hybrid DFT (HSE06) run on SiO₂/4H-SiC structure with polar interfaces, Si atom (bonded to 3 O at 1.60 to 1.65 Å and 1 Cl at 2.01 Å; bonded to the added Cl; 4.6 Å into the amorphous SiO2 from the interface at the Si face (0001) of 4H-SiC) at a Si dangling bond (backed by three O) with added Cl (charge 0; 5.0 Å into the amorphous SiO2 from the interface at the Si face (0001) of 4H-SiC) in a stack (remark: one small model of the interface) finished: silicon partial atomic charge (IAO scheme, ground state) = 1.66 e